{"formula": "wurtzite GaN", "sg": "P63mc", "case": "As on N's site next to Cd on Ga's site, charge +1", "xc": "DFT (r2SCAN)", "average net Bader charge of 3 nitrogen atoms at a distance of 2.6 Å from the defect centre [e]": -1.51, "average net Bader charge of 3 gallium atoms at a distance of 2.9 Å from the defect centre [e]": 1.44, "average net Bader charge of 3 gallium atoms at a distance of 3.9 Å from the defect centre [e]": 1.61, "Bader charge of one N atom 3.9 Å from the defect center [e]": -1.61, "average net Bader charge of 3 nitrogen atoms at a distance of 4.3 Å from the defect centre [e]": -1.57, "Bader charge of one Ga atom 4.4 Å from the defect center [e]": 1.62}